Compound; System; Theory; Remark; O 1s XPS binding energy shift (initial-state approximation) referenced to the mean of all O sites in the defect-free film [eV]; O 1s binding energy shift in the initial-state approximation, relative to the same atom without the defect [eV]
amorphous InGaZnO4 (cooled at 270 K/ps); "O atom (bonded to 1 In and 2 Ga; 2.90 Å from the defect) at interstitial H (charge -1; as H on metal; nearest metals Ga at 1.6 Å, Zn at 2.3 Å, Zn at 2.5 Å, In at 3.1 Å and Ga at 3.1 Å)"; DFT-r2SCAN; "not checked against measurements; a learned potential made the glass; usually not the lowest form at this charge; without the cell's charged background, about 0.2 eV higher per unit of positive charge; with the core hole its sign may differ"; -0.34; -0.11